First-principles data

Calculations on Ir6CoFe (P4/mmm, #123) with r2SCAN yield a largest spin moment within a sphere of 3.24 μB. With r²SCAN+rVV10, we obtain for SnY2Se4 (C2/m, #12) a gap slope with pressure of -75.9 meV/GPa, a calculated gap slope with log volume of 3.42 eV, a calculated least direct gap slope with log volume of 3.64 eV and a hydrostatic bulk modulus of 45.1 GPa. Calculations on MnRuSi (Pnma) with r2SCAN yield a resistivity times mean free path along worst axis of 42.7 ×10⁻¹⁶ Ω m². Calculations on barium tetrahydroaluminate (R-3m, #166) with r²SCAN shifted to the HSE06 gap yield an onset of direct absorption at 1 per μm of 5.30 eV, a calculated onset above band gap of 0.46 eV, an onset of direct absorption at 10 per μm of 5.46 eV, a direct absorption at 589 nm of 0.00 per μm and an efficiency of an ideal solar cell 0.5 μm thick by direct absorption of 0.0 %. With r2SCAN, we obtain for SrAu3Sn2 (C2/m) a field gradient Vzz (Sr) of 2.72 ×10²¹ V/m², a field gradient's asymmetry (Sr) of 0.53, a quadrupole coupling size (Sr) of 20.1 MHz and a highest NQR line (Sr) of 3.27 MHz. Calculations on SrCeSiO5 (C2/c) with r2SCAN yield a nearest neighbours (Si–O) of 1.65 Å, a nearest neighbours (Ce–O) of 2.10 Å and a nearest neighbours (Sr–O) of 2.40 Å. With r2SCAN, we obtain for Al2La6SiS14 (P3, #143) a gap slope with pressure of -30.0 meV/GPa, a calculated gap slope with log volume of 1.85 eV, a calculated least direct gap slope with log volume of 0.78 eV and a hydrostatic bulk modulus of 61.8 GPa. Calculations on RuAlLi4O6 (C2, #5) with r²SCAN + spin-orbit coupling yield a magnetic anisotropy constant of 0.95 MJ/m³ and a magnetic anisotropy energy of 0.61 meV per magnetic atom.